| compound | case | method | remark | O 1s XPS binding energy shift (initial-state approximation) referenced to the mean of all O sites in the defect-free film [eV] | initial-state oxygen 1s core-electron binding energy minus that of the same atom without the defect [eV] |
|---|---|---|---|---|---|
| a-In–Ga–Zn–O with cation ratio In:Ga:Zn = 1:2:1 | O atom (bonded to 1 In and 2 Ga; 3.93 Å from the defect) at an O vacancy holding one H (charge +1; as H on metal; the missing O was bonded to 1 Ga and 3 Zn; nearest metals Zn at 1.7 Å, Zn at 1.9 Å, Zn at 2.1 Å, Ga at 2.7 Å and In at 3.5 Å) | r2SCAN meta-GGA | not checked against measurements; a learned potential made the glass; without the cell's charged background, about 0.2 eV higher per unit of positive charge; with the core hole its sign may differ | 0.06 | 0.26 |
| amorphous Ga2O3 | O atom (bonded to 2 Ga; to 3 Ga without the defect; 1.92 Å from the defect) at interstitial H (charge +1; as a hydroxyl; nearest metals Ga at 2.4 Å, Ga at 2.5 Å, Ga at 2.7 Å, Ga at 3.1 Å and Ga at 3.3 Å) | r2SCAN meta-GGA | not checked against measurements; a learned potential made the glass; includes a lasting rearrangement of the glass; without the cell's charged background, about 0.2 eV higher per unit of positive charge; with the core hole its sign may differ | -0.74 | -1.08 |
| amorphous InGaZnO4 of low density (5.24 g/cm³) | O atom (bonded to 2 In and 1 Ga; 2.85 Å from the defect) at an O vacancy holding one H (charge +1; as H on metal; the missing O was bonded to 2 In and 1 Ga; nearest metals Ga at 1.8 Å, In at 2.3 Å, In at 2.4 Å, Ga at 3.3 Å and In at 3.4 Å) | r2SCAN meta-GGA | not checked against measurements; a learned potential made the glass; without the cell's charged background, about 0.2 eV higher per unit of positive charge; with the core hole its sign may differ | 0.16 | 0.57 |
| a-In–Ga–Zn–O with cation ratio In:Ga:Zn = 3:1:1 | O atom (bonded to 1 In and 3 Zn; 2.65 Å from the defect) at interstitial H (charge -1; as H on metal; nearest metals In at 1.9 Å, In at 1.9 Å, Ga at 2.7 Å, Zn at 3.0 Å and Zn at 3.0 Å) | r2SCAN meta-GGA | not checked against measurements; a learned potential made the glass; usually not the lowest form at this charge; includes a lasting rearrangement of the glass; without the cell's charged background, about 0.2 eV higher per unit of positive charge; with the core hole its sign may differ | -0.28 | -0.13 |
| amorphous In-Ga-Zn oxide (In:Ga:Zn = 2:1:1) | O atom (bonded to 3 In and 1 Ga; 3.21 Å from the defect) at interstitial H (charge +1; as a hydroxyl; nearest metals Zn at 2.3 Å, In at 2.6 Å, In at 2.7 Å, In at 2.9 Å and In at 2.9 Å) | r2SCAN meta-GGA | not checked against measurements; a learned potential made the glass; without the cell's charged background, about 0.2 eV higher per unit of positive charge; with the core hole its sign may differ | -0.47 | 0.12 |
| amorphous In-Ga-Zn oxide (In:Ga:Zn = 10:1:1) | O atom (bonded to 4 In; 3.02 Å from the defect) (the lower in shift of 2 such) at an O vacancy (charge +2; the missing O was bonded to 4 In; nearest metals In at 2.1 Å, In at 2.3 Å, In at 2.7 Å, In at 2.9 Å and In at 3.2 Å) | r2SCAN meta-GGA | not checked against measurements; a learned potential made the glass; without the cell's charged background, about 0.2 eV higher per unit of positive charge; with the core hole its sign may differ | -0.22 | -0.24 |
| amorphous ternary oxide containing indium and zinc in a mole ratio of 2 to 1 | O atom (bonded to 3 In and 1 Zn; 3.26 Å from the defect) at an O vacancy holding one H (charge +1; as H on metal; the missing O was bonded to 3 In and 1 Zn; nearest metals Zn at 2.2 Å, In at 2.2 Å, In at 2.3 Å, In at 2.3 Å and Zn at 3.4 Å) | r2SCAN meta-GGA | not checked against measurements; a learned potential made the glass; without the cell's charged background, about 0.2 eV higher per unit of positive charge; with the core hole its sign may differ | 0.17 | -0.10 |
| amorphous In-Ga-Zn oxide (In:Ga:Zn = 1:3:2) | O atom (bonded to 1 In and 2 Ga; 2.89 Å from the defect) at interstitial H (charge -1; as H on metal; nearest metals Ga at 1.5 Å, Zn at 2.6 Å, Ga at 3.0 Å, Ga at 3.0 Å and Ga at 3.1 Å) | r2SCAN meta-GGA | not checked against measurements; a learned potential made the glass; usually not the lowest form at this charge; without the cell's charged background, about 0.2 eV higher per unit of positive charge; with the core hole its sign may differ | -0.14 | -0.10 |
| amorphous In-Ga-Zn oxide (In:Ga:Zn = 2:3:1) | O atom (bonded to 3 Ga; 3.66 Å from the defect) at interstitial H (charge -1; as H on metal; nearest metals In at 1.8 Å, Ga at 1.8 Å, Zn at 2.8 Å, Ga at 3.0 Å and In at 3.1 Å) | r2SCAN meta-GGA | not checked against measurements; a learned potential made the glass; usually not the lowest form at this charge; without the cell's charged background, about 0.2 eV higher per unit of positive charge; with the core hole its sign may differ | 0.85 | -0.01 |
| a-In–Ga–Zn–O with cation ratio In:Ga:Zn = 4:1:1 | O atom (bonded to 2 In and 2 Zn; 3.15 Å from the defect) at an O vacancy (charge +2; the missing O was bonded to 3 In and 1 Zn; nearest metals In at 2.4 Å, In at 2.4 Å, In at 2.5 Å, Zn at 2.5 Å and Zn at 3.2 Å) | r2SCAN meta-GGA | not checked against measurements; a learned potential made the glass; without the cell's charged background, about 0.2 eV higher per unit of positive charge; with the core hole its sign may differ | -0.20 | 0.24 |
| amorphous In-Ga-Zn oxide (In:Ga:Zn = 1:1:4) | O atom (bonded to 4 Zn; 3.43 Å from the defect) at interstitial H (charge +1; as a hydroxyl; nearest metals Zn at 2.3 Å, Zn at 2.4 Å, Zn at 2.4 Å, In at 2.5 Å and Zn at 2.6 Å) | r2SCAN meta-GGA | not checked against measurements; a learned potential made the glass; includes a lasting rearrangement of the glass; without the cell's charged background, about 0.2 eV higher per unit of positive charge; with the core hole its sign may differ | 0.01 | -0.07 |
| amorphous ternary oxide containing indium and zinc in a mole ratio of 1 to 5 | O atom (bonded to 1 In and 3 Zn; 3.35 Å from the defect) at interstitial H (charge -1; as a hydroxyl; nearest metals In at 2.3 Å, Zn at 2.4 Å, Zn at 2.5 Å, Zn at 2.5 Å and Zn at 2.6 Å) | r2SCAN meta-GGA | not checked against measurements; a learned potential made the glass; metals trap two of the electrons, and in HSE06 such forms are almost never as stable as charge +1; without the cell's charged background, about 0.2 eV higher per unit of positive charge; with the core hole its sign may differ | -0.50 | 0.06 |
| amorphous ternary oxide containing indium and gallium in a mole ratio of 3 to 1 | O atom (bonded to 3 In; 3.35 Å from the defect) at an O vacancy holding one H (charge -1; as H on metal; the missing O was bonded to 3 In and 1 Ga; nearest metals Ga at 1.6 Å, In at 2.3 Å, In at 2.6 Å, In at 3.0 Å and In at 3.6 Å) | r2SCAN meta-GGA | not checked against measurements; a learned potential made the glass; it may ionize in a larger cell; metals trap two of the electrons, and in HSE06 such forms are almost never as stable as charge +1; without the cell's charged background, about 0.2 eV higher per unit of positive charge; with the core hole its sign may differ | -0.21 | -0.09 |
| amorphous ternary oxide containing gallium and zinc in a mole ratio of 1 to 5 | O atom (bonded to 1 Ga and 2 Zn; 3.76 Å from the defect) at interstitial H (charge -1; as H on metal; nearest metals Zn at 1.6 Å, Zn at 1.7 Å, Zn at 3.2 Å, Zn at 3.2 Å and Zn at 3.2 Å) | r2SCAN meta-GGA | not checked against measurements; a learned potential made the glass; usually not the lowest form at this charge; without the cell's charged background, about 0.2 eV higher per unit of positive charge; with the core hole its sign may differ | -0.49 | -0.09 |
| amorphous ternary oxide containing indium and gallium in a mole ratio of 1 to 2 | O atom (bonded to 2 In and 1 Ga; 2.71 Å from the defect) at interstitial H (charge -1; as H on metal; nearest metals In at 1.8 Å, In at 2.0 Å, Ga at 2.8 Å, In at 3.0 Å and In at 3.6 Å) | r2SCAN meta-GGA | not checked against measurements; a learned potential made the glass; usually not the lowest form at this charge; includes a lasting rearrangement of the glass; without the cell's charged background, about 0.2 eV higher per unit of positive charge; with the core hole its sign may differ | -0.30 | 0.04 |
| amorphous ternary oxide containing indium and gallium in a mole ratio of 1 to 1 | O atom (bonded to 3 In and 1 Ga; 3.61 Å from the defect) at interstitial H (charge +1; as a hydroxyl; nearest metals Ga at 2.4 Å, In at 2.6 Å, In at 2.6 Å, In at 2.9 Å and In at 3.2 Å) | r2SCAN meta-GGA | not checked against measurements; a learned potential made the glass; without the cell's charged background, about 0.2 eV higher per unit of positive charge; with the core hole its sign may differ | 0.14 | 0.04 |